Computed values

Task: estimate the rev-vdW-DF2 result for the sublimation 1/2 Y2(OtBu)2(C5H5)4(s) → YC14H19O(g) (hypothetical P21/c molecular crystal with 2 formula units in the primitive cell, packing taken from the Er analog) (remark: this method missed its lab check on differences between like compounds; probably too high, as the crystal has no thermal expansion or disorder; a very soft mode may overstate the entropy and pressure).
Answer: ΔS_subl (T = 298 K, P = 1 bar) 274 J/(mol K)

Q: What does rev-vdW-DF2 give for solid Cu(C14H28N3OS)2 (C14H28N3OS has SMILES CC(C)N(C(=O)N=C([S-])N(C(C)C)C(C)C)C(C)C) (molecular crystal, space group P1̄, Z = 1 in the primitive cell) (remark: this method missed its lab check on differences between like compounds; probably too high, as the crystal has no thermal expansion or disorder; a very soft mode may overstate the entropy and pressure)?
A: The ΔS_subl (T = 298 K, P = 1 bar) is 320 J/(mol K).

Q: What does rev-vdW-DF2 give for the sublimation 1/2 Ga2(C5H9O2)2(C4H9)4(s) → GaC13H27O2(g) (C5H9O2 has SMILES [O-]CC1CCCO1, C4H9 has SMILES [CH2-]C(C)C) (P1̄ molecular crystal, 1 f.u. per primitive unit cell, hypothetical packing using the Al analogue as template) (remark: this method missed its lab check on differences between like compounds; probably too high, as the crystal has no thermal expansion or disorder)?
A: The ΔS_subl (T = 298 K, P = 1 bar) is 241 J/(mol K).

Q: What does rev-vdW-DF2 give for the sublimation Ga2(C7H17N2O)2(Me)4(s) → Ga2(C7H17N2O)2(Me)4(g) (C7H17N2O has SMILES CN(C)CC([O-])CN(C)C) (ordered model of a disordered molecular crystal, space group P1̄, Z = 1 (primitive cell), hypothetical packing from the In analogue) (remark: this method missed its lab check on differences between like compounds; probably too high, as the crystal has no thermal expansion or disorder)?
A: The ΔS_subl (T = 298 K, P = 1 bar) is 238 J/(mol K).